Computed values

a bilayer of MoSiGeN4 (N-Si-N-Mo-N-Ge-N from the bottom) in AbBcBbA CbBaBbC stacking (registry given bottom first, anions in caps) was studied in rev-vdW-DF2 (remark: not checked against measurements), where its ΔE vs. AbBcBbA BaAcAaB stacking equals 38.93 meV per unit cell, its d_int (distance between the layers' facing atomic planes) equals 3.062 Å, its out-of-plane potential difference (top minus bottom, in vacuum) equals -1036.9 mV, its interlayer shear frequency ωS in the rigid-layer model equals 9.1 1/cm and its rigid-layer breathing mode frequency equals 27.2 1/cm.

Within r2SCAN+rVV10, a bilayer of WSiGeN4 (N-Ge-N-W-N-Si-N from the bottom) on MoSi2N4 with its upper layer shifted 7/12 of the cell's long diagonal from AbBcBbA AcCbCcA stacking (sites lettered from the bottom, anions in capitals, strained to a common lattice, AbBcBbA BaAcAaB is at 1/3) (remark: not checked against measurements) is found to have a ΔE vs. AbBcBbA BaAcAaB stacking of 40.36 meV per unit cell, a d_int (distance between the layers' facing atomic planes) of 3.041 Å and an out-of-plane potential difference (top minus bottom, in vacuum) of 543.3 mV.